Simulation summary

Formula; Space group; Case; Method; Remark; Result
amorphous mixed oxide of indium, gallium and zinc in the atomic proportions 1:2:1; -; "O atom (bonded to 1 In, 1 Ga and 1 Zn; 2.82 Å from the defect) at an O vacancy (charge 0; the missing O was bonded to 1 In, 1 Ga and 1 Zn; nearest metals In at 1.3 Å, Ga at 1.7 Å, Zn at 3.2 Å, In at 3.4 Å and Zn at 3.5 Å)"; LAK on r²SCAN geometries; "such values missed their lab check; a learned potential made the glass; includes a lasting rearrangement of the glass"; ¹⁷O NMR quadrupolar coupling parameter C_Q 5.38 MHz
gaseous Hf(NMe2)3(OMe); -; name: tris(dimethylamido)(methoxo)hafnium; G0W0@ωB97X-D3(BJ)//ωB97X-D3(BJ); not checked against measurements; "binding energy of occupied level 7, counted from the highest, with levels of like energy grouped 15.0 eV; binding energy of occupied level 8, counted from the highest, with levels of like energy grouped 15.1 eV; binding energy of occupied level 9, counted from the highest, with levels of like energy grouped 15.3 eV; binding energy of occupied level 10, counted from the highest, with levels of like energy grouped 15.8 eV; binding energy of occupied level 11, counted from the highest, with levels of like energy grouped 19.6 eV; binding energy of occupied level 12, counted from the highest, with levels of like energy grouped 21.6 eV"
α-Al2O3; R-3c; Ca on Al's site next to Zr on Al's site, charge -1, spin 1/2, about C3 symmetry, nucleus: Al with 6 O at 1.81 to 2.00 Å, 2.89 Å from the atom with the most spin, mean of 3 alike; DFT-HSE06; the isotropic part lacks core polarization; "²⁷Al isotropic hyperfine coupling constant 6.20 MHz; ²⁷Al anisotropic hyperfine constant b (A∥ = a + 2b) 0.52 MHz"
[La(C6H6O7)(H2O)7]+ in aqueous media; -; "capped square antiprismatic, singlet, ligand bound by 2 carboxyl O, protonated at alcohol O and carboxyl O; ligand, in any protonation state: citrate"; B3LYP-D4/C-PCM with no outer waters; -; "O–H bond length for the most positively charged H 0.970 Å; zero point energy EZP 783.0 kJ mol⁻¹; ligancy of La 9"
Ir in place of one Al atom 2.1 Å below the Al/Ru-terminated RuAl(110) surface; -; -; rev-vdW-DF2; -; "perpendicular height of iridium measured from the outermost atoms of the clean surface -2.00 Å; off-centre displacement of the iridium atom 0.12 Å; nearest Ir–Ru separation 2.61 Å; nearest Ir–Al separation 2.87 Å; Bader charge of the iridium atom -0.52 e; maximum relaxation distance of any host atom 0.14 Å"
the reaction SiHI* → SiH* + I* on Si-terminated HfSi(210) (axes b < c < a); -; -; r²SCAN+rVV10//rev-vdW-DF2; the same calculation in rev-vdW-DF2 missed its lab check; activation energy from the adsorbed reactant 0.16 eV
diamond cubic Si; Fd-3m; As on Si's site next to S on Si's site, charge 0, spin 1/2, about Cs symmetry; PBEsol on HSE06 geometries; the cell is far too small for this state; "total spin population on the As atoms 0.01 electrons; total spin population on the S atoms 0.03 electrons; total spin population on the Si atoms 0.96 electrons"
amorphous SiO2 slab carrying 4.1 F atoms per nm² of surface; -; "etch step (*O)SiF3 + COF2(g) → *OCOF + SiF4(g) (COF2 breaking the last Si-O back bond; once the site has reacted with 2 HF), scission of the 1.60 Å bond at the Si with starting bonds Si-F 1.56, 1.57, 1.57 Å and Si-O 1.60 Å, in-plane cell area 1.45 nm²"; r²SCAN+rVV10; "one patch of a glass that a learned potential made; one site of one small amorphous model; the surface is metastable, as it has a lower form"; "ZPE correction to the activation energy from the adsorbed state -0.01 eV; change in zero-point energy from the separated reactants to the transition state 0.02 eV; ZPE correction to E_ads (before reaction) 0.03 eV; ΔZPE of reaction (isolated reactants to isolated products) 0.01 eV"
otherwise H-terminated Si(110); -; "reaction Ga(CH3)2* + H* → GaCH3* + CH4(g) (elimination from an adsorbed fragment; the group's CH3 leaves with the other site's H) at two bonded surface atoms (Ge-Ga(CH3)2 and Ge-H), cell area 1.25 nm²"; r²SCAN+rVV10; its k-points omit Γ, so the gap may be too wide; "calculated E_gap (thin slab, incl. surface states, before reaction) 2.03 eV; calculated gap between the highest occupied and lowest unoccupied levels of the thin slab at the transition state (surface states included) 1.90 eV; calculated thin-slab band gap including surface states after the reaction and removal of any gaseous product 1.69 eV"
wurtzite GaN; P63mc; Cd on Ga's site next to interstitial Li, charge +1, spin 1/2, about Cs symmetry, nucleus: Ga with 4 N at 1.94 to 1.95 Å, 3.49 Å from the atom with the most spin; DD-PBE0 on HSE06 geometries; -; "e²qQ/h for ⁶⁹Ga -1.92 MHz; ∫(ρ↑ − ρ↓) dV over the atom's Voronoi cell -0.002 electrons"
first intermediate in the aqueous cleavage of the Si-O bond of SiF3-OTi(OH)3 (a cluster model of a silicate of Ti) by F⁻; -; "3 further explicit waters, etchant at 1 mol/L, associative path; at this point: adduct"; ωB97M-V/SMD//B3LYP-D4; -; "Wiberg index of the scissile Si–O bond to the leaving group 0.72; IAO charge on the central Si atom 2.04 e; IAO charge q(O) of the leaving atom -0.91 e"
carbon grain boundary diffusion in fcc rhodium at the Σ9 (114)[1-10] symmetric tilt GB; -; -; DFT-r2SCAN; this method missed its lab check; "C interstitial migration barrier along [1-10] 0.78 eV; C interstitial migration barrier along [22-1] 1.90 eV"
NaCl-type SrO with 2 Be substituted for Sr per 16 formula units; -; single stress-free SQS, space group P-1, pseudocubic axes a ≤ b ≤ c, single-domain response at 0 K and constant strain; DFT (LDA); the same calculation in r2SCAN+rVV10 missed its lab check; "smallest principal static dielectric constant εs,min 14.0; intermediate principal static relative permittivity 14.6; largest principal static dielectric constant 15.5"
bare Al(111); -; "C atom (in C2H6Al; bonded to 3 H and Al; one of 2 alike) of the adsorbed product of the step AlMe3 → AlMe2* + Me*, coverage 0.91 per nm²"; PBEsol ΔSCF on r²SCAN+rVV10 geometries; "its lab check passed, but had no case like this; the product may have lower forms"; BE(C 1s) relative to the Fermi edge with single-line experimental calibration 283.44 eV
As on Ga's site near the interface of HfO2 on GaAs(110); -; 1.1 Å into the GaAs from interface 2, the lower (110) face of GaAs against HfO2, at a site bonded to 3 As + 1 O; HISS; "one site in one model; includes a wider rearrangement of the stack; the defect moves or rebonds away from this site; not converged with the cell's size; the same calculation in HSE06 missed its lab check"; Fermi level position above the GaAs VBM where the stable charge state changes between 0 and -2 1.16 eV
amorphous mixed oxide of indium, gallium and zinc in the atomic proportions 1:4:1; -; "O atom (bonded to 2 Ga and 1 Zn; to 3 Ga and 1 Zn without the defect; 3.37 Å from the defect) at an O vacancy holding one H (charge -1; as H on metal; the missing O was bonded to 1 In, 2 Ga and 1 Zn; nearest metals Ga at 1.7 Å, Zn at 2.1 Å, In at 2.3 Å, Ga at 2.6 Å and Ga at 3.4 Å)"; DFT-r2SCAN; "not checked against measurements; a learned potential made the glass; metals trap two of the electrons, and in HSE06 such forms are almost never as stable as charge +1; includes a lasting rearrangement of the glass; without the cell's charged background, about 0.2 eV higher per unit of positive charge; with the core hole its sign may differ"; "O 1s binding energy shift without final-state effects, relative to the O average in the defect-free film -0.73 eV; initial-state chemical shift of the O 1s XPS binding energy from the same atom's defect-free value -0.58 eV"
fluorinated m-HfO2(-111) at a coverage of 18.3 F atoms nm⁻²; -; "surface Hf atom (bonded to 3 O and 4 F, and to O of the adsorbate; 2.1 Å below the adsorbate-free surface's top heavy atom) beside intact adsorbed EtCOOH, areal coverage of 0.76 per square nanometer"; HSE06 ΔSCF on r²SCAN+rVV10 geometries; "its lab check passed, but had no case like this; the surface is metastable, as it has a lower form; its calibration, in a metal, may not carry over; a bond of the surface opens; less sure for a transition metal in a compound"; BE(Hf 4f7/2) relative to E_vac of the surface prior to adsorption (single-line experimental calibration) 25.01 eV
zinc-blende boron nitride; -; Br interstitial defect, in the most stable geometry along its diffusion pathway; DFT-PBEsol; "a rival form or path lies close; not checked against measurements"; "lowest principal value of the elastic dipole tensor for q = -1, EF = E_VBM (positive = expansive) 38.5 eV; second-largest principal value of the elastic dipole tensor Pij at q = -1 with the Fermi level at the valence band edge (positive sign for expansion) 54.8 eV; highest principal component of the elastic dipole tensor, P_max (charge state -1, Fermi level at the valence band maximum, positive for expansion of the host) 98.7 eV"
TaN(100) (cubic, clean, distorted); -; "surface Ta atom (bonded to 5 N and H, and to C of the adsorbate; 0.6 Å below the adsorbate-free surface's top heavy atom; one of 2 alike) beside intact adsorbed AlEt3, areal coverage of 0.65 per square nanometer"; PBEsol ΔSCF on r²SCAN+rVV10 geometries; "its lab check passed, but had no case like this; the thin slab distorts; the surface is metastable, as it has a lower form; the slab is probably too thin, so it may be 0.4 eV off; its calibration, in a metal, may not carry over"; BE(Ta 4f7/2) relative to the Fermi edge with single-line experimental calibration 23.72 eV
otherwise clean InAs(001)-β2(2×4); -; reaction H* → H(g) (desorption of a radical) at a surface As atom, a neighbouring As bears nothing, the dimer is a top one, 2.96 nm² cell; r²SCAN+rVV10; -; H–As bond length before bond breaking 1.51 Å
amorphous Ga-Zn-O with Ga:Zn = 2:1; -; "Ga atom (bonded to 4 O; 3.53 Å from the defect) at interstitial H (charge -1; as H on metal; nearest metals Ga at 1.5 Å, Ga at 2.5 Å, Ga at 2.8 Å, Ga at 3.0 Å and Ga at 3.1 Å)"; HSE06 on r²SCAN geometries; "such values missed their lab check; a learned potential made the glass; usually not the lowest form at this charge"; ⁷¹Ga quadrupole coupling C_Q (eQV_zz/h) -15.9 MHz
amorphous In-Ga-Zn oxide (In:Ga:Zn = 4:1:1); -; "H atom (neighbours In at 1.86 Å (which has 5 O), In at 1.90 Å (5 O); nearest O at 2.35 and 2.46 Å) at an O vacancy with one H 4.0 Å away (charge 0; as H on metal; the missing O was bonded to 3 In and 1 Ga; the metals nearest to the vacant site are In at 1.8 Å, In at 1.9 Å, In at 2.5 Å, In at 3.3 Å and In at 3.4 Å)"; DFT-r2SCAN; "not checked against measurements; a learned potential made the glass; it may ionize in a larger cell; this form is never the stable one in HSE06"; "isotropic ¹H HFCC 17.8 MHz; ¹H hyperfine coupling tensor principal component (smallest in magnitude) 16.6 MHz; principal hyperfine parameter Aii of ¹H (second largest in magnitude) 17.2 MHz; largest-magnitude principal value of the ¹H hyperfine tensor 19.5 MHz"
conversion of adsorbed H2O to adsorbed OH plus adsorbed hydrogen on Ir(111) covered beforehand by 1.9 hfac per nm²; -; 1.61 nm² cell, hfac: hexafluoroacetylacetonate; harmonic transition-state theory on rev-vdW-DF2; "this method missed its lab check on clean surfaces' barriers; the layer rearranges into a higher form than its reference, and a lower one may exist"; "log10 of the forward rate coefficient in s⁻¹ at 200 °C 3.6; log10 of the forward rate coefficient in s⁻¹ at 300 °C 5.2; log10 of the forward rate coefficient in s⁻¹ at 400 °C 6.4; log10 of the backward rate constant in site⁻¹ s⁻¹ at 300 °C and unit coverages 8.5"
InGaZnO4; -; recoiling O atom, layered, Ga/Zn-ordered structure, axes b < a < c, bonded to 1 Ga and 3 In, 182-atom cell at 0 K, kicked about 3° off [010], 43° from pointing at a bonded neighbour, on a line that passes 0.2 Å from the O atom 3.3 Å ahead, one trajectory after a recoil of 15.7 eV; r²SCAN molecular dynamics; may be off, as a trajectory didn't conserve energy well; "primary knock-on atom (PKA) kinetic energy Ek at a simulation time of 2.45 fs 15.16 eV; primary knock-on atom (PKA) kinetic energy Ek at a simulation time of 4.09 fs 14.13 eV; primary knock-on atom (PKA) kinetic energy Ek at a simulation time of 5.74 fs 12.64 eV; primary knock-on atom (PKA) kinetic energy Ek at a simulation time of 8.33 fs 10.32 eV; primary knock-on atom (PKA) kinetic energy Ek at a simulation time of 12.17 fs 8.92 eV; primary knock-on atom (PKA) kinetic energy Ek at a simulation time of 18.64 fs 6.83 eV"
gas-phase protolysis Mo((CH3)3CN)2Cl2 + N2H4 → Mo((CH3)3CN)2(NH2NH)Cl + HCl; -; -; PBE0-D3(BJ)//ωB97X-D3(BJ); the same calculation in ωB97M-V missed its lab check on activation energies; 298 K enthalpy of the transition structure for elementary step 1 of 2 on the singlet PES relative to infinitely separated reactants -6.2 kJ mol⁻¹
SiH3(NMe2) adsorbed on fluorinated anatase TiO2(001), with 4.7 terminal F per nm²; -; 0.78 intact molecules per nm²; r²SCAN+rVV10; the real surface's reconstruction is left out; "shortest interfacial N-Ti bond, adsorbate N to substrate Ti 2.16 Å; shortest interfacial H-Ti bond, adsorbate H to substrate Ti 1.88 Å; shortest interfacial Si-O bond, adsorbate Si to substrate O 1.70 Å; largest Δd(Si-H) on adsorption 0.223 Å; largest Δd(Si-N) on adsorption 0.179 Å; largest Δd(C-N) on adsorption 0.029 Å"
aqueous reaction in which water, with the aid of H3PO4, breaks the Si-Br bond on post-halogen-etch silicon (modeled as the cluster Si(SiH3)3-Br); -; associative pathway, 3 additional explicit waters, etchant concentration 1 mol/L; LC-ωPBE-D3(BJ)/SMD//B3LYP-D4; "this method missed its lab check; the change with temperature is unreliable; another of the molecules may react from a side branch more easily; rough, as its top isn't a saddle"; log10 of the Eyring rate constant per bond (s⁻¹) at 80 °C and 1 M etchant 6.1
interstitial oxygen near the interface of SiO2 with Si0.75Ge0.25(110) pseudomorphically strained to Si; -; Si0.75Ge0.25, 1.8 Å from interface 1, bonding to Si: 2 at charge 0, 2 at charge -2; DFT-HSE06; one site in one model; "net spin polarization N↑ − N↓ in charge state -2 0.00 Bohr magnetons; shortest bond length of the O atom, to Si, charge state -2 1.641 Å; net atomic charge on the O atom from IAO population analysis, charge state -2 -0.94 e"
hafnium orthosilicate (HfSiO4); I4_1/amd; B atom occupying a Si lattice site complexed with an O vacancy, charge 0, spin 1/2, about Cs symmetry, nucleus: O with 1 Si at 1.63 Å and 2 Hf at 2.10 to 2.26 Å, 2.1 Å from the atom with the most spin; PBEsol on HSE06 geometries; -; "¹⁷O Fermi contact term -27.6 MHz; anisotropic ¹⁷O hyperfine coupling constant b (A∥ = a + 2b) -1.35 MHz; electric quadrupole interaction constant eQV_zz/h of O-17 -2.72 MHz; ∫(ρ↑ − ρ↓) dV over the atom's Voronoi cell 0.013 electrons"
atomic N on the Mo(100) surface; -; 1.3 N atoms/nm², most stable site; rev-vdW-DF2; run without spin, though it may be magnetic; "perpendicular height of nitrogen measured from the outermost atoms of the clean surface 0.56 Å; nearest N–Mo separation 2.15 Å; Bader charge of the nitrogen atom -1.33 e"
initially bare 4H-SiC(11-20), after adsorbing 14.9 S per nm²; -; reaction 1/2 S2(g) → S(surface), 1.07 nm² cell; rev-vdW-DF2//r²SCAN+rVV10; "r2SCAN+rVV10 missed its lab check on metals; a rebuilt layer, which a real surface needn't reach"; "ΔEr averaged over coverage from 0 to this value -1.39 eV; mean reaction energy between 7.5 nm⁻² and this coverage -0.53 eV"
a-Ga-Zn-O (Ga:Zn = 1:2) containing an O_i defect; -; average over sites; DFT-HSE06; "a learned potential made the glass; not checked against measurements, and a related check on crystals missed"; transition level ε(0/2−) measured from the VBM 1.42 eV